Calculated properties

r2SCAN predicts that Re on Si's site in 4H-SiC in P63mc (4H polytype, charge -1, on the Si site with 4 C at 1.89 to 1.90 Å, atom: Si with 4 C at 1.83 to 1.89 Å, 3.1 Å from the defect) has a ground-state Bader charge of Si of 2.74 e and a Bader charge difference Δq of Si (defective minus pristine crystal) of 0.00 e.